First-principles data

When ordered Hf0.2Ti0.8SeTe [P3m1] is calculated with HSE06+D3(BJ), the density of states within about 0.4 eV of the Fermi level is 0.283 states/eV per atom.
We ran DFT-PBEsol on zinc at the germanium position in cristobalite-like germanium diselenide [I-42d] (doped with 25% zinc) and found that its lattice constant c is 9.706 Å, its mean distance from the doped site to its 4 nearest neighbours is 2.470 Å and its change in volume per atom is -1.123 %.
We ran DFT-HSE06 on an isolated sheet of CoFCl [P2_1/m] (layer number N = 1) and found that its electron affinity is 3.7 eV.
We ran optB88-vdW on SnPt23Al8 [P4/mmm] and found that its density of states within about 0.4 eV of the Fermi level is 0.434 states/eV per atom.
When Ga substituting for Sb in Pd5Cu2Sb [Fmmm] (1 in 4) is calculated with DFT-r2SCAN, the lattice constant a is 9.156 Å, the lattice constant b is 9.154 Å, the lattice constant c is 11.36 Å, the mean distance from the doped site to its 10 nearest neighbours is 2.644 Å and the change in volume per atom is -1.388 %.
We ran DFT-r2SCAN on a neutral niobium vacancy in Cs5Nb2S4Br9 [Immm] (40-atom cell, μi = μi(pure element)) and found that its defect formation energy is 6.0 eV.
We ran r2SCANh on KAgReBr5Cl [P1] and found that its largest spin moment on one atom is 2.590 μB.
We ran OFR2 on LaYPd4Al2 [P-6m2] and found that its density of states within about 0.4 eV of the Fermi level is 0.550 states/eV per atom.
We ran DFT (LDA) on neutral bismuth on the yttrium site (site 1 of 2) in Y8Sn5Bi [I-4] (28-atom cell, μi = μi(pure element)) (remark: doubtful: it includes the strain energy of another functional's geometry) and found that its defect formation energy is 1.6 eV.
We ran DFT-PBEsol on a CoNiW2P4(11-20) slab [P-3m1] (thickness t = 8.2 Å) and found that its theoretical band gap is 0.0 eV.
We ran DFT-r2SCAN on the (110) surface of VMn2Co [Fm-3m] (6.0 Å film) (remark: doubtful) and found that its net moment is 1.5 μB/atom.
We ran HISS on nickel at the vanadium position (site 1 of 4) in ordered Zr0.5Ti0.5VN2 [R3m] (doped with 25% nickel) and found that its largest spin moment on one atom is 1.644 μB.
When silver at the gallium position in wolframite-type gallium tantalate (1 out of 4) is calculated with PBEsol+SOC, the net spin moment of the cell is 1.958 μB, the largest spin moment on one atom is 0.721 μB and the largest orbital moment on one atom, in size is 0.103 μB.
When Hf4Pd2AgAu5 [I4mm] is calculated with MACE-MPA-0 (machine-learned potential), the bulk modulus is 164 GPa.
We ran r2SCAN+rVV10 on Ca2PdCuP2 [P-6m2] (remark: doubtful) and found that its density of states within about 0.4 eV of the Fermi level is 0.241 states/eV per atom.
When a Zn3SSeTe(100) slab [Imm2] (thickness t = 4.0 Å) is calculated with HSEsol, the theoretical smallest direct gap is 2.787 eV.